Simulation summary

Ca₁₅Sc(BO₃)(SeO₃)₁₅ (100) (space group #1) was studied in DFT-r2SCAN, where its specific surface energy equals 0.2 J m-2.
Within r2SCAN+rVV10, Pb₂Ac₂O₇ (211) (space group #227) (remark: may be polar) is found to have a specific surface energy of 1.6 J m-2.
HfOSe (221) (space group #198) was studied in DFT-r2SCAN, where its specific surface energy equals 0.8 J m-2.
The (101) surface of Zn2SnSiP4 (space group I-4) was studied in DFT-r2SCAN, where its specific surface energy equals 0.9 J m-2.
Within DFT-r2SCAN, GaHfO₃ (101̄1) (space group #162) is found to have a specific surface energy of 0.9 J m-2.
The (110) surface of CdAl3PbAs5 (space group P1) was studied in DFT-r2SCAN, where its specific surface energy equals 0.8 J m-2.
Within r2SCAN+rVV10, AgCdZnTe₃ (001) (space group #12) is found to have a specific surface energy of 0.3 J m-2.
The (411) surface of TlCu3Al4O12 (space group Im-3) was studied in DFT-r2SCAN (remark: may be polar), where its specific surface energy equals 1.7 J m-2.